First-principles data

1. Sr2Mg(BO3)2 [C2/m], (20-1) surface, ending in BO over Sr, from the bulk band edges: HSE electron affinity 0.30 eV